r2SCAN + SOC run on TlGeVI₆ (space group P312, trigonal) finished: local orbital moment on I for spin quantisation along the c axis = 0.019 μ_B, orbital magnetic moment of iodine with spins along the b axis = 0.018 μ_B